Calculated properties

Compound; System; Theory; Remark; Result
dimer-reconstructed Si(100)-(2×1) surface with each dimer atom capped by one Br; "etch step (*Si)2SiBr2 + Cl(g) → (*Si)SiBr2Cl + *Si• (Cl• breaking the Si-Si back bond; once the site has reacted with 1 Br2), 1.18 nm² surface cell"; r2SCAN+rVV10; "includes the strain of a crowded layer; one ligand starts as a bridge to another atom; without the halogen atom's spin-orbit coupling"; ZPVE correction to the adsorption energy before reaction 0.01 eV
clean GaP(001)-2×4 with mixed dimers; "reaction Zn(C2H5)2(g) → ZnC2H5* + C2H5* (dissociative adsorption; ZnC2H5 goes to the P atom and C2H5 to the Ga atom) at the two atoms of one dimer (bare Ga and bare P), 2.36 nm² supercell"; r2SCAN+rVV10; -; "ZPE contribution to the adsorption energy of the intact reactant -0.01 eV; zero-point correction to the energy of reaction, from isolated reactants to the product 0.02 eV"
GaF3(01-12) at its fivefold site; "ligand transfer F* + BCl3 → Cl* + BFCl2, which hands Cl to a top Ga atom (originally bonded to 5 F; already with 1 Cl in place of as many F), 2.01 nm² cell"; r2SCAN+rVV10; -; ZPVE correction to the adsorption energy before reaction 0.03 eV
hydroxylated wurtzite ZnO (10-10) with terminal OH, bridging OH and H2O densities of 3.0, 3.0 and 3.0 nm⁻² respectively; reaction O-H* + ZrCp(NMe2)3 → O-Zr(C5H5)(NMe2)2* + HNMe2 (first ligand exchange), 1.34 nm² surface cell; r2SCAN+rVV10; -; "change in zero-point energy on adsorption, before reaction 0.02 eV; zero-point energy correction to the reaction energy from the separated reactants to the separated products 0.03 eV"
β-Si3N4(0001) surface with 6.0 NH2 and 6.0 NH groups per nm²; etch step (*N)2(*NH)SiF + HF(g) → (*N)2SiF2···*NH2 (HF adding across the Si-N back bond (to *NH), with a neighbouring group of the surface as the proton's relay), 1.50 nm² surface cell; r2SCAN+rVV10; -; ZPVE correction to the adsorption energy before reaction 0.05 eV
Ge(111) with every top Ge atom bearing a single H; etch step (*Ge)GeI3 + I(g) → *Ge• + GeI4(g) (I• breaking the last Ge-Ge back bond), 1.25 nm² surface cell; r2SCAN+rVV10; without the halogen atom's spin-orbit coupling; ZPVE correction to the adsorption energy before reaction 0.01 eV
bixbyite In2O3(111) after fluorination to 3.4 bridging F atoms per nm²; etch step *InF + HF(g) → *InF-F + H (on 1 O) (HF splitting its H-F bond), at a site with one In that starts bonded to O at 2.15, O at 2.16, O at 2.20, O at 2.25, O at 2.27 and F at 2.28 Å, 1.78 nm² cell; r2SCAN+rVV10; -; "change in zero-point energy upon adsorption, before reaction 0.05 eV; vibrational zero-point correction to the product energy with respect to the infinitely separated reactants 0.11 eV"
α-cristobalite SiO2(101) surface with 4.9 single silanol groups/nm²; "reaction O-InMe2* + MeNH2 → O-InMe(NHMe)* + CH4 (co-reactant's ligand exchange; following O-H* + InMe3 → O-InMe2* + CH4; the grafted In is bonded to one O and one OH of the surface), 1.63 nm² supercell"; r2SCAN+rVV10; includes a rearrangement of the surface; ZPE contribution to the adsorption energy of the intact reactant 0.04 eV
MgF2(110); ligand transfer F* + GaCl3 → Cl* + GaFCl2, which hands Cl to a top Mg atom (originally bonded to 5 F), 1.58 nm² cell; r2SCAN+rVV10; -; ZPVE correction to the adsorption energy before reaction 0.03 eV
hydroxylated (010) surface of β-Ga2O3 with terminal and bridging OH densities of 5.8 and 5.8 nm⁻², respectively; "reaction O-SnI3* + H2O → O-SnI2(OH)* + HI (co-reactant's ligand exchange; following O-H* + SnI4 → O-SnI3* + HI; the grafted Sn is bonded to one O and two OH of the surface), 1.37 nm² surface cell"; r2SCAN+rVV10; -; "change in zero-point energy on adsorption, before reaction 0.11 eV; zero-point energy correction to the reaction energy from the separated reactants to the separated products -0.06 eV"
bare anatase TiO2(001); "etch step *TiF2 + HF(g) → *TiF2-F + H (on 1 F) (HF splitting its H-F bond; once the site has reacted with 2 HF), 1.28 nm² surface cell"; r2SCAN+rVV10; the surface is metastable, as it has a lower form; ZPVE correction to the adsorption energy before reaction 0.07 eV
α-AlF3(01-12) at the pentacoordinated surface site; "ligand transfer F* + AlCl(CH3)2 → Cl* + AlF(CH3)2, which hands Cl to a top Al atom (originally bonded to 5 F; already with 2 Cl in place of as many F), 1.92 nm² surface cell"; r2SCAN+rVV10; -; ZPVE correction to the adsorption energy before reaction 0.06 eV
clean (001) face of ZrO2 in the monoclinic phase; "etch step *ZrCl3 + *O + HCl(g) → *ZrCl3-Cl + *O-H (HCl splitting its H-Cl bond; once the site has reacted with 3 HCl), 1.07 nm² surface cell"; r2SCAN+rVV10; the surface is metastable, as it has a lower form; change in zero-point energy upon adsorption, before reaction 0.05 eV
adsorbate-free AlSb(110); "reaction Zn(C2H5)2(g) → ZnC2H5* + C2H5* (dissociative adsorption; ZnC2H5 goes to the Sb atom and C2H5 to the Al atom) at two bonded surface atoms (bare Al and bare Sb), 1.61 nm² surface cell"; r2SCAN+rVV10; -; "change in zero-point energy on adsorption, before reaction -0.01 eV; ΔE_ZPE of the product state, referenced to the separated reactants 0.01 eV"
bare Rh(111); reaction BH3 → BH2* + H* (dissociative adsorption), 0.99 nm² cell; r2SCAN+rVV10; r2SCAN+rVV10's magnetism here may be an artefact; change in zero-point energy on adsorption, before reaction 0.01 eV